DFT results

[PBEsol+DMFT] tetragonal CaTi₂Ga₄ (I4/mmm, tetragonal): max. long-lived d moment (PM state) = 0.336 Bohr magnetons, highest instantaneous on-site magnetic moment of the d electrons = 1.676 Bohr magnetons, quasi-particle mass in units of the bare band mass = 1.220
[PBEsol+DMFT] CuSbTe (Pnma), Mn substituting for Cu, 1 in 8: max. long-lived d moment (PM state) = 4.751 Bohr magnetons, highest instantaneous on-site magnetic moment of the d electrons = 4.780 Bohr magnetons
[PBEsol+DMFT] Sc2V2Ge2N (I4/mmm): max. long-lived d moment (PM state) = 0.454 Bohr magnetons, highest instantaneous on-site magnetic moment of the d electrons = 1.890 Bohr magnetons
[PBEsol+DMFT] Ni3In (Pm-3m): max. long-lived d moment (PM state) = 0.196 Bohr magnetons, highest instantaneous on-site magnetic moment of the d electrons = 0.999 Bohr magnetons
[PBEsol+DMFT] monoclinic HfMoSn₂Se₈ (C2/m, monoclinic), free-standing 2D crystal, 2 layers (remark: not the ground state): max. long-lived d moment (PM state) = 1.260 Bohr magnetons, highest instantaneous on-site magnetic moment of the d electrons = 2.132 Bohr magnetons, quasi-particle mass in units of the bare band mass = 1.929
[PBEsol+DMFT] (112̄0) trigonal PdNi surface (P3m1, trigonal), 4.0 Å film: max. long-lived d moment (PM state) = 0.841 Bohr magnetons, highest instantaneous on-site magnetic moment of the d electrons = 1.059 Bohr magnetons, quasi-particle mass in units of the bare band mass = 3.706
[PBEsol+DMFT] L12 Fe3Pt (Pm-3m), V substituting for Fe, 1 in 24: max. long-lived d moment (PM state) = 2.150 Bohr magnetons, highest instantaneous on-site magnetic moment of the d electrons = 2.565 Bohr magnetons
[PBEsol+DMFT] tetragonal Co₆Zn₂C (P4/mmm, tetragonal): max. long-lived d moment (PM state) = 0.897 Bohr magnetons, highest instantaneous on-site magnetic moment of the d electrons = 1.601 Bohr magnetons, quasi-particle mass in units of the bare band mass = 2.247